Computed values

formula & symmetry & case & theory & remark & ⁶⁷Zn principal hyperfine coupling constant (smallest in magnitude) [MHz] & zinc-67 hyperfine interaction along the principal axis of intermediate coupling strength [MHz] & largest-magnitude principal value of the ⁶⁷Zn hyperfine tensor [MHz] \\
\hline
wurtzite AlN & - & (H$_{\mathrm{i}}$–Zn$_{\mathrm{Al}}$) defect complex, charge +1, spin 1/2, about Cs symmetry, nucleus: Zn with 1 H at 1.85 Å, 3 N at 1.89 to 2.04 Å and 2 Al at 2.62 to 2.63 Å, part of the defect, 2.04 Å from the atom with the most spin & hybrid DFT (HSE06) & the isotropic part lacks core polarization & -64.1 & -84.5 & -100 \\
monoclinic Ga$_2$O$_3$ & - & (Li$_{\mathrm{i}}$–Zn$_{\mathrm{Ga}}$) defect complex, charge +2, spin 1, on the Ga site with 4 O at a mean 1.84 Å, about Cs symmetry, nucleus: Zn with 4 O at 1.80 to 2.08 Å, 1 Ga at 2.50 Å and 1 Li at 2.50 Å, part of the defect, 2.99 Å from the atom with the most spin & hybrid DFT (HSE06) & the isotropic part lacks core polarization & 0.04 & 0.12 & 0.31 \\
diamond cubic Si & Fd$\bar{3}$m, No. 227 & (Co$_{\mathrm{i}}$–Zn$_{\mathrm{Si}}$) defect complex, charge 0, spin 1/2, about Cs symmetry, nucleus: Zn with 4 Si at 2.29 to 2.60 Å and 1 Co at 2.40 Å, part of the defect, 2.4 Å from the atom with the most spin & hybrid DFT (HSE06) & the ground state is unsure; may be spin-contaminated; the isotropic part lacks core polarization & 3.73 & 8.42 & -13.9 \\
α-GaN & - & (Zn$_{\mathrm{Ga}}$–Fe$_{\mathrm{Ga}}$) defect complex, charge -1, spin 5/2, about Cs symmetry, nucleus: Zn with 4 N at 2.02 to 2.03 Å, part of the defect, 3.17 Å from the atom with the most spin & hybrid DFT (HSE06) & the isotropic part lacks core polarization & 0.37 & 0.73 & 1.55 \\